DFT results

We ran DFT-PBEsol on NiPd<sub>3</sub>Ge<sub>2</sub>Si<sub>2</sub> (space group Pm) and found that its mean bond length at the Ni site for 10-fold coordination is 2.593 Å and its mean bond length at the Pd site for 10-fold coordination is 2.664 Å.
We ran PET-OMat-S (machine-learned potential) on a (111) slab of NaTh<sub>3</sub> (space group Pm-3m) (film thickness 8.6 Å) and found that its E<sub>surf</sub> is 0.76 J/m2.
We ran DFT-HSE06 on a neutral missing C atom (next to 4 Ge) in ordered Ge<sub>0.5</sub>Si<sub>0.5</sub>C (space group P3m1) ((0001)-oriented, in-plane biaxial strain of -1%, supercell size 32 atoms) and found that its calculated width of the largest electronic gap close to E<sub>F</sub> is 0.602 eV and its calculated HOMO-LUMO energy gap ΔE<sub>HL</sub> is 0.000 eV.
When a (11-20) slab of Ga<sub>2</sub>NP (space group P3m1) (film thickness 5.3 Å) is calculated with r2SCAN+D4, the E<sub>surf</sub> is 0.85 J/m2.
When a neutral missing As atom (site 3 of 4) in In<sub>4</sub>GaAs<sub>4</sub>Sb (space group Cm) (supercell size: 30 atoms, reference: pure elements) is calculated with DFT-PBEsol, the ΔE<sub>f</sub> is 2.40 eV.
We ran SevenNet-l3i5 (machine-learned potential) on Sn<sub>2</sub>Ge<sub>3</sub>Se<sub>2</sub>TeS<sub>2</sub> (space group Cm) and found that its Debye temperature from elastic constants is 150.6 K.
We ran DFT-PBE on a (010) slab of Hf<sub>2</sub>TaNbC<sub>4</sub> (space group C2/m) (film thickness 8.1 Å) and found that its E<sub>surf</sub> is 3.33 J/m2.
When a (0001) slab of AgAl (space group R-3m) (film thickness 9.0 Å) is calculated with DFT-PBEsol, the work function is 4.70 eV.
When Hf<sub>3</sub>SnSi<sub>2</sub>Ge<sub>2</sub>O<sub>16</sub> (space group Pmm2) is calculated with HSE06@PBE, the calculated E<sub>gap</sub> is 3.64 eV.
When a 2D slab of SnSSe (space group P-3m1) (N = 2 layers) is calculated with PBE+D3(BJ), the CBM depth below vacuum is 5.11 eV.
When N on the O site (site 4 of 5) in ordered Mg<sub>0.4</sub>Zn<sub>0.6</sub>O (space group R3m) (6.67% N-doped) is calculated with DFT-PBE, the unit-cell parameter a is 3.264 Å, the unit-cell parameter c is 40.06 Å, the mean dopant-site bond length (CN = 4) is 2.029 Å and the relative variation of the volume per atom is 0.663 %.
We ran revPBE on a slab cut parallel to the (100) plane of GaAl<sub>2</sub>As<sub>3</sub> (~8 Å slab cut parallel to {110} of the cubic parent structure, with P occupying the outermost As sites) and found that its CBM depth below vacuum is 4.09 eV.
When Cd substituting for Ga in ScIn2GaN4 (space group P3m1) (1 in 4) is calculated with DFT-PBEsol (remark: doubtful: the moment doesn't fit the electron count, so bands are partly filled on this k-mesh), the cell spin magnetic moment is 0.750 μB and the highest spin moment of any atom is 0.127 μB.
When YSc<sub>2</sub>N<sub>3</sub> (space group Immm) is calculated with PET-OMat-S (machine-learned potential), the E<sub>form</sub> is -1.86 eV/atom.
When a sheet of WSeS is calculated with PET-OMat-S (machine-learned potential), the highest Γ-point phonon frequency of the simulation cell is 400.6 cm⁻¹.
When a (110) slab of sodium carbide (space group I4<sub>1</sub>/acd) (film thickness 11.9 Å) is calculated with DFT (LDA), the CBM depth below vacuum is 1.95 eV.